First-principles data

According to PET-MAD-S 1.6 (machine-learned potential), a (110) slab of Au2 La8 Pt1 in C2/m (15.0-Å-thick slab) has a surface energy σ of 0.73 J m⁻².
At the revTPSS level, substitutional arsenic on the nitrogen site (AsN) (site 2 of 3) in C1 N5 Zr6 in C2/m (6.67% As doping) shows a N(E) within ~0.4 eV of E_F of 0.306 states/eV per atom.